DFT results

| Crystal | Symmetry | Case | Functional | Remark | Result |
|---|---|---|---|---|---|
| CH₃C(CH₂)CH₃* + O* → CH₃C(CH₂)CH₂* + OH* on W(110) | - | - | harmonic transition-state theory on RPBE//rev-vdW-DF2 | - | log10 of the forward rate constant in s⁻¹ at 200 °C, per site at unit coverages -1.7; log10 of the forward rate constant in s⁻¹ at 300 °C, per site at unit coverages 0.8; log10 of the forward rate constant in s⁻¹ at 400 °C, per site at unit coverages 2.5; log10 kb (s⁻¹ per site, unit coverages) at 300 °C 5.3 |
| hydroxylated h-La₂O₃(0001) (rearranged, surface OH) after OH → Br substitution at 7.5 nm⁻² | - | reaction OH(surface) + 1/2 Br2(g) → Br(surface) + 1/2 O2(g) + 1/2 H2(g), surface unit cell of 1.20 nm² | r2SCAN+rVV10 | not checked against measurements; a rebuilt layer, which a real surface needn't reach | avg. reaction energy, zero to current coverage 1.14 eV |
| copper | Fm3̄m, no. 225 | step edge parallel to [11̄2] between (110) terraces, obtained from the unreconstructed stepped (5 3 1̄) surface with single-layer steps and 4.1 Å terraces | DFT (PBEsol) | the same calculation in r2SCAN+rVV10 missed its lab check | step formation energy E_step per unit cell along the step 172 meV; step energy per unit length 39.3 meV/Å |
| gas-phase reaction Hf(OEt)4 → Hf(OH)(OEt)3 + C2H4 | - | - | transition-state theory on r2SCAN-D4//PBE0-D3(BJ) | not checked against measurements | lg(k∞/s⁻¹) at T = 200 °C -15.4; lg(k∞/s⁻¹) at T = 300 °C -10.3; lg(k∞/s⁻¹) at T = 400 °C -6.8 |
| CF₂ adsorbed on the clean Co(0001) surface | - | non-dissociative adsorption, θ = 1.19 nm⁻² | r2SCAN+rVV10 | this method missed its lab check; at best metastable, as a reacted form is lower in r2SCAN+rVV10 | Ead (negative values indicate attraction to the surface) -2.39 eV |
| substitutional Ti on the P site in freestanding single-layer black phosphorus | - | - | dielectric-dependent range-separated hybrid r2SCAN | such values missed their lab check | transition level ε(-1/0) measured from the VBM 1.82 eV; transition level ε(-1/0) measured down from the CBM 0.33 eV; CTL (0/-1) w.r.t. vacuum -3.94 eV |
| AlMe2Cl adsorbed on the bare InAs(110) surface | - | non-dissociative adsorption, θ = 0.64 nm⁻² | HSE06-D3//r2SCAN+rVV10 | the same calculation in r2SCAN+rVV10 missed its lab check | ΔE_ads relative to ½ [Al(CH3)2Cl]2(g) -1.12 eV |
| lone lead atom on a free-standing one-layer 1H-WSe₂ membrane with one vacant Se column (two Se atoms missing) | - | where the adatom comes to rest | r2SCAN+rVV10 | - | Bader charge on the Pb atom 0.50 e; Hirshfeld spin population of Pb, N↑ − N↓ 0.00 μ_B; total spin moment M_tot 0 μ_B; nearest-neighbour Pb–W distance 2.95 Å |
| interstitial N₂ in low-density a-InGaZnO₄ (5.24 g/cm³) | - | void-adjacent site where it sits as molecular N₂ in charge state 0, neither N bonded to a metal, EF at the CBM, relative to N₂ gas | DD-PBE0 | a learned potential made the glass; not checked against measurements; without dispersion; one site in one model | defect formation energy E^f[X^q] for q = 0 -0.01 eV |
| gas-phase ion-pair formation e⁻ + ZrCpF3 → ZrCpF2⁺ + F⁻ + e⁻ | - | - | B2GP-PLYP-D3(BJ)//ωB97X-D3(BJ) | not checked against measurements | thermochemical threshold at 0 K 9.87 eV |
| cyclo[CH₂CH₂CH₂CH₂CH]* → cyclo[CH₂CH₂CH₂CHCH]* + H* on the Si-terminated (101̄2) surface of NbSi₂ | - | - | r2SCAN+rVV10//rev-vdW-DF2 | the same calculation in rev-vdW-DF2 missed its lab check | activation energy from the adsorbed reactant 1.15 eV |
| Mo(NH)Br₄* → MoBr₄* + NH* on the Mo/N-terminated β-Mo₂N(001) surface | - | - | RPBE//rev-vdW-DF2 | further bonds break past the saddle | activation energy from the adsorbed reactant 1.31 eV |
| dissociation of adsorbed AlH(CH₃)Cl into adsorbed Al(CH₃)Cl and H on the Al/Rh-terminated RhAl(110) surface | - | - | harmonic transition-state theory on r2SCAN+rVV10//rev-vdW-DF2 | the same calculation in rev-vdW-DF2 missed its lab check on barriers | lg(k_fwd/s⁻¹) at 200 °C 12.8; lg(k_fwd/s⁻¹) at 300 °C 12.9; lg(k_fwd/s⁻¹) at 400 °C 13.0; log10 kb (s⁻¹ per site, unit coverages) at 300 °C 13.1; log10 γ at 300 °C, γ = reaction probability per gas-surface collision 0.0 |
| amorphous SiO2 with 4.1 OH per nm² | - | reaction O-[C6H12BO2]* + MoO2Cl2 → O-MoOCl2(O[C6H12BO2])* at a full inhibitor layer of pinacolborane (bound by HBpin + H* → BC6H12O2* + H2; 2.8 per nm²), 1.45 nm² cell | r2SCAN+rVV10 | an unconfirmed saddle; one patch of a glass that a learned potential made; the reference layer relaxed to a lower form; the slab has a lower form | Bader charge on the reacting B atom in the transition state 2.40 e; Bader charge on the reacting Mo atom in the transition state 2.56 e |
| perovskite SrTiO₃:Zr (1 Zr_Ti per 4 f.u.) | - | film orientation: (001), biaxial strain: +3%, space group: P1, axes: pseudocubic with a ≤ b, single domain, temperature: 0 K, fixed strain | DFT (LDA) | the same calculation in r2SCAN+rVV10 missed its lab check; a very soft mode makes the permittivity uncertain normal to the film; for one orientation of the dopants; the cell is polar, so this may be a frozen ferroelectric's response; omits the quantum motion that keeps real SrTiO3 non-polar | min. principal dielectric constant (static) 43.6; middle eigenvalue of the static dielectric tensor 58.2; static dielectric constant εs (largest principal component) 102 |
| a bilayer of WSSe (Se-W-S from the bottom) on MoSSe (S-Mo-Se from the bottom) in AbA BcB stacking | - | sites lettered from the bottom, anions in capitals, strained to a common lattice | HSE06 on r2SCAN+rVV10 geometries | not checked against measurements | vacuum-aligned VBM at Γ (upper-side vacuum) -6.131 eV; projected weight of the highest-energy valence band state on layer 1 from the bottom 27 %; projected weight of the highest-energy valence band state on layer 2 from the bottom 73 %; CBM at K vs. vacuum (top surface) -4.385 eV; share of the CBM partial charge density in layer 1 from the bottom 100 %; share of the CBM partial charge density in layer 2 from the bottom 0.00 % |
| gaseous Mo(iPrCp)2 | - | name: bis(isopropylcyclopentadienyl)molybdenum | ωB97X-D3(BJ) | - | shortest central atom–ligand distance d(Mo–C) 2.238 Å; longest centre–ligand distance r_max(Mo–C) 2.351 Å; iPrCp-Mo-iPrCp angle 176 degrees |
| antipolar o-Hf₀.₅Zr₀.₅O₂ (Pbca) containing 6.25% Gd and 3.12% Ti on a cation basis plus compensating V_O on 1.56% of the O sublattice | - | cell and ions relaxed to zero stress, single Zr₁₅Hf₁₄Gd₂TiO₆₃ SQS cell | DFT (LDA) | not checked against measurements | energy referenced to the polar Pca21 structure -7.0 meV per formula unit |
| bare Rh(111) | - | Cl atom (bonded to H, and to Rh of the surface) of intact adsorbed HCl, coverage 1.01 per nm² | RPBE ΔSCF on r2SCAN+rVV10 geometries | not checked against measurements; at best metastable, as a reacted form is lower | Cl 2p3/2 binding energy plus the adsorbate-free surface's work function minus the 2p3/2 binding energy of Cl bonded to H in gaseous HCl -2.10 eV |
| Si(OEt)4 adsorbed on Si(100)-(2×1), with one Cl on each dimer atom | - | coverage 0.85 per nm², intact | HSE06-D3//r2SCAN+rVV10 | not checked against measurements | Ead (negative values indicate attraction to the surface) -0.61 eV |
| bare Ru(0001) | - | reaction Ru(tmm)(CO)3 → C7H5O3Ru* + H* (by C-H scission; Ru(tmm)(CO)3 = tricarbonyl(trimethylenemethane)ruthenium) at a full inhibitor layer of 1,3-dimethylimidazol-2-ylidene (bound by IMe → C5H7N2* + ½ H2; 3.8 per nm²), less one molecule per cell,, 1.57 nm² cell, gas at 10 Pa | transition-state theory on rev-vdW-DF2//r2SCAN+rVV10 | not checked against measurements; assumes that the H is carried off; from a constrained structure, not a true saddle; the top may be a constrained point on the way into the layer; with estimated vibrations | base-10 logarithm of the per-site net rate in s⁻¹ at 150 °C, assuming no competing reactions -4.9; base-10 logarithm of the per-site net rate in s⁻¹ at 250 °C, assuming no competing reactions -4.2; base-10 logarithm of the per-site net rate in s⁻¹ at 350 °C, assuming no competing reactions -3.7 |
| tetragonal (P42/nmc) ZrO2 with Ce on 6.25% of the cation sites | - | clamped to the polar phase's (001) plane at -1% biaxial strain, in its own lowest orientation, one quasi-random Zr30Ce2O64 cell | DFT (LDA) | not checked against measurements | shortest edge length of the pseudo-cubic unit cell 4.993 Å; intermediate pseudocubic lattice constant 5.064 Å; long-axis lattice parameter of the pseudocubic cell 5.177 Å |
| β-Si₃N₄(0001) with surface densities of 6.0 nm⁻² for NH₂ and 6.0 nm⁻² for NH | - | band of the symmetric C-H stretch of CH3 bonded to N (4 modes per cell) at the reacting site after the step N-H* + Hf(NMe2)4 → N-Hf(NMe2)3* + HNMe2, 1.5 nm² supercell | DFT (PBEsol) | not checked against measurements; the product may have lower forms | infrared intensity per cell for polarization perpendicular to the surface 64 km/mol |
| gas-phase dissociative ionization e⁻ + Ti(NH2)3(NMe2) → Ti(NH2)2(NMe2)⁺ + NH2 + 2 e⁻ | - | - | PBE0-D3(BJ)//ωB97X-D3(BJ) | not checked against measurements | thermochemical threshold at 0 K 9.60 eV |